Calculated properties

1. K2BaAs4S10 (space group P1, triclinic): r2SCAN+rVV10 magnetization M 0.00 μB/atom